Calculated properties

[PET-OMat-S (machine-learned potential)] AlCrTaC(10-10) surface (P6_3mc), 12.9 Å film: specific surface energy = 2.61 J m⁻²
[HSE06] Pd2Sn (P-62m), (10-10) surface, 6.4 Å film (remark: doubtful: it includes the strain energy of another functional's geometry): specific surface energy = 1.29 J m⁻²